According to PBEsol, La<sub>4</sub>TiCAs<sub>4</sub> in P-6m2 has a lattice constant a of 9.270 Å, a lattice constant c of 4.194 Å, a density of 4.869 g/cm³, a mean distance to the nearest neighbour of 2.482 Å, a shortest distance from La to its first shell of neighbours of 2.474 Å and a longest distance from La to its first shell of neighbours of 2.867 Å.